With PBE0-D3(BJ)/SMD//B3LYP-D4, we obtain for the aqueous cleavage of the Si-C bond of SiF3-CH=CH2 (a cluster model of a low-k film, as made or after a plasma) by F⁻ (microsolvated by 3 extra waters, 1 mol/L etchant, associative route) (remark: this method missed its lab check; the change with temperature is unreliable) a base-10 logarithm of the per-bond Eyring rate in s⁻¹ at 80 °C and an etchant concentration of 1 mol L⁻¹ of -3.5. With HSE06 (relaxed in HSE06), we obtain for F occupying the oxygen site in underdense a-InGaZnO4 (ρ = 5.53 g cm⁻³) (oxygen site, nearest neighbors in the defect-free cell: Ga 1.90 Å, Zn 2.02 Å, In 2.11 Å, Zn 2.12 Å) (remark: a learned potential made the glass; not checked against measurements; one site in one model; it settled at another place or with other bonds) a Fermi level, counted upwards from the conduction band minimum, at which the ion takes two electrons and parts into a neutral O vacancy and a distant ion (charge +1) of 0.35 eV. With HSE06 on r2SCAN geometries, we obtain for an O atom (neighbours Ga at 1.86 Å (which has 4 O), Ga at 1.92 Å (4 O), In at 2.12 Å (5 O); 2.67 Å from the defect) at an O vacancy holding one H (charge +1; as H on metal; the missing O was bonded to 2 In, 1 Ga and 1 Zn; nearest metals In at 2.0 Å, Zn at 2.1 Å, In at 2.4 Å, Ga at 3.0 Å and Ga at 3.3 Å) in amorphous InGaZnO_x (In/Ga/Zn molar ratio 1/3/2) (remark: such values missed their lab check; a learned potential made the glass) a NQCC C_Q for ¹⁷O of 4.49 MHz and a quadrupolar asymmetry parameter η_Q of 0.27. With harmonic transition-state theory on RPBE//rev-vdW-DF2, we obtain for the reaction Rh(MeCp)(chd)* → Rh(cyclo[CH2CHCHCHCHCH])(MeCp)* + H* on Rh(211) precovered with 7.9 NH per nm² (1.78 nm² cell, chd: 1,3-cyclohexadiene) (remark: the barrier may be too low, as DFT didn't follow the whole path; may be too fast, as any rise to the separated fragments isn't counted) a log10 of the probability of reaction per impinging gas molecule at 300 °C, provided the layer does not block it of -47.7. With r2SCAN, we obtain for zinc at the Σ5 (310)[001] symmetric tilt grain boundary in fcc iridium (Ir substitutional site, 2.9 Å off the boundary plane, 1 solute/0.94 nm²) (remark: this method missed its lab check) an energy change on moving the solute from a substitutional site in bulk Ir to the segregation site of 0.01 eV. With r2SCAN, we obtain for a Ga atom (bonded to 4 O; 3.53 Å from the defect) at an O vacancy (charge 0; the missing O was bonded to 2 Ga and 1 Zn; nearest metals Ga at 1.5 Å, Ga at 1.6 Å, Zn at 2.7 Å, Ga at 3.0 Å and Ga at 3.5 Å) in amorphous InGaZnO_x (In/Ga/Zn molar ratio 1/4/1) (remark: such values missed their lab check; a learned potential made the glass) a C_Q (e²qQ/h) of ⁷¹Ga of 17.5 MHz and a quadrupolar asymmetry parameter η_Q of 0.80. With rev-vdW-DF2, we obtain for an ordered monolayer of the carboxylic acid C9H18O2 (R-COOH → RCOO* + H*, R = octyl, H* on a surface anion) on bare MgO(100) (3.79 molecules per nm², 1 per cell) (remark: not checked against measurements) a reaction energy per molecule relative to the uncoated surface and gas-phase molecules (negative = favorable) of -1.96 eV and a grafting energy per unit area from the vapour onto the ungrafted surface (negative = favourable) of -7.4 eV/nm². With r2SCAN, we obtain for wurtzite Zn0.67Mg0.33O with 16.7% Ca on the cation sublattice (zero stress, one Zn24Mg16Ca8O48 special quasirandom structure (SQS), single-domain) (remark: not checked against measurements) an e33 of 1.74 C/m2, an e31 of -0.62 C/m2, an e15 of -0.41 C/m2 and an effective piezoelectric stress coefficient e31,f of a clamped film of -1.88 C/m2. With r2SCAN+rVV10, we obtain for the etch step (*Si)2(*SiH)Si• + FNO(g) → (*Si)2(*SiH)SiF + NO(g) (the dangling bond taking F from FNO) on (2×1)-reconstructed Si(100) surface with each dimer atom capped by a single H (in-plane cell area of 1.18 nm²) (remark: other bonds change too) a ZPE contribution to the overall reaction energy (reactants and products both separated) of -0.01 eV. With PBEsol ΔSCF on r2SCAN+rVV10 geometries, we obtain for a surface Si atom (bonded to H, O and 2 C, and to B of the adsorbate; 1.5 Å below the adsorbate-free surface's top heavy atom) beside reacted BH3 (turned into CH6B (with CH3 from the slab, on Si)) on α-cristobalite SiO2(101) with 2.4 OSiMe3 and 2.4 OH per nm² (coverage 0.61 per nm²) (remark: its lab check passed, but had no case like this; one of several forms of this termination; other products may be lower) a binding energy E_b of the silicon 2p3/2 level with respect to the vacuum level of the surface without adsorbates (calibrated to one measured line) of 106.72 eV and a silicon 2p3/2 core-electron binding energy shift (ΔCEBE) from the same level in the substrate of -0.87 eV. Calculations on cubic BaF2 (Fm-3m) (cubic fluorite phase, [110] tensile loading, zero lateral and shear stresses) with r2SCAN (remark: past the first instability in r2SCAN) yield a transverse strain perpendicular to the loading direction and to [001] at 17.5% tensile strain of -4.1 %, a transverse strain perpendicular to the loading direction and to [001] at 20% tensile strain of -4.4 %, a transverse strain perpendicular to the loading direction and to [001] at 22.5% tensile strain of -4.8 %, a transverse strain perpendicular to the loading direction and to [001] at 25% tensile strain of -5.1 %, a transverse strain perpendicular to the loading direction and to [001] at 27.5% tensile strain of -5.3 % and a transverse strain perpendicular to the loading direction and to [001] at 30% tensile strain of -5.6 %. Calculations on Mo(CH2CHCH2)4_ads → Mo(CH2CHCH2)3_ads + CH2CHCH2_ads on the Mo(110) slab (areal density of preadsorbed CH2CHCH2 = 2.9 nm⁻²) (A = 1.75 nm²) with RPBE//rev-vdW-DF2 (remark: the layer rearranges into a higher form than its reference, and a lower one may exist; the search may have missed a lower arrangement of the layer; no saddle, and the path may rise further; the reactant is unbound in this method, so this means little) yield an E_a along the proposed path (from the adsorbed reactant) of 0.00 eV. With LDA on r2SCAN+rVV10 geometries, we obtain for an unsupported 6-cation-layer (100) slab cleaved from ferroelectric o-Hf0.5Zr0.5O2 (Pca21) (polarization along c, layer-ordered Hf/Zr, 1×2 surface cell, clean faces, 1 Be on Hf sites and 1 O vacancy per 51 Å², dopants in the second cation layer on the side whose vacuum level was lower in the undoped film) (remark: not checked against measurements; the doped film is only metastable) a dopant solution energy per Be atom, wurtzite BeO consumed and monoclinic HfO2 released of 1.300 eV per Be and a change in vacuum level difference upon doping (initially higher-E_vac face minus initially lower-E_vac face) of -0.22 eV. Calculations on the gas-phase reaction Pt(CH3)Cl(CO)2 + HCl → PtCl2(CO)2 + CH4 with ωB97X-D3(BJ) yield a Pt–C interatomic distance for the bond that reacts in the first reactant of 2.07 Å, a MBO(Pt–C) for the reacting bond in the first reactant of 0.87, an atomic charge of Pt in the first reactant from Hirshfeld population analysis of 0.30 e, an internuclear distance of the reacting H–Cl bond in the second reactant of 1.28 Å and a Mayer bond order of the reacting H-Cl bond in the second reactant of 0.99. Calculations on a C atom (in C2H6Al; bonded to 3 H and Al) of the adsorbed product of the step AlMe3 → AlMe2* + Me* on uncovered (111) face of palladium (adsorbate coverage of 0.95 per nm²) with r2SCAN+rVV10 (remark: the product may have lower forms) yield a C–H bond length of 1.09 Å, a C–Al bond length of 1.95 Å and a z − z(top heavy atom of the adsorbate-free surface) of 3.7 Å. With r2SCAN with half a core hole, we obtain for an O atom (neighbours Ga at 1.83 Å (which has 4 O), Zn at 1.96 Å (4 O), Zn at 1.99 Å (4 O), Zn at 2.44 Å (5 O)) in amorphous gallium zinc oxide with an atomic Ga:Zn ratio of 1:5 (no defects, quench #7, broadening = 1 eV, energy calibrated to expt. ZnO peak) (remark: such values missed their lab check; a learned potential made the glass) a rising-edge energy at 0.25 Mb in the O K-edge absorption spectrum of 531.96 eV, an O K-edge absorption centroid position in the 528–548 eV window of 538.91 eV, an E_peak (O K-edge XAS, peak 1 of 4) of 534.5 eV, a position of the 2nd of 4 oxygen K-edge absorption peaks of 536.6 eV, an oxygen K-edge NEXAFS peak position (3rd peak out of 4) of 539.0 eV and an E_peak (O K-edge XAS, peak 4 of 4) of 545.4 eV.